{"compound": "Cs2Zr(IO3)6", "space_group": "R-3, No. 148", "method": "r2SCAN", "electron mass (in the ab plane) [m_e]": 3.1, "electron mass (along c) [m_e]": 2.8}